First-principles data

r²SCAN+rVV10 run on m-phase HfO2 (P21/c) containing strontium at 6.25% and molybdenum at 6.25% of all cations, stress-free, Hf28Sr2Mo2O64 SQS supercell, one configuration finished: average Z*_Born(Sr) = 2.64 e, average Z*_Born(Hf) = 5.20 e, average Z*_Born(Mo) = 6.46 e, average Z*_Born(O) = -2.56 e
r²SCAN+rVV10 run on P42/nmc ZrO2 containing 3.12 cation% Sr, compensating O vacancies on 1.56% and further uncompensated O vacancies on 3.12% of the O sites, stress-free, Zr31SrO61 SQS supercell, one configuration finished: average Z*_Born(Sr) = 2.60 e, average Z*_Born(Zr) = 5.32 e, average Z*_Born(O) = -2.74 e